Computed values

Crystal & Symmetry & System & Method & Magnetic moment of Re [μB] & Relaxation volume [Å³] & Shortest Re-Hf distance [Å] \\
\hline
Hf & P63/mmc & Re on Hf's site & r2SCAN & 0 & -8.0 & 2.74 \\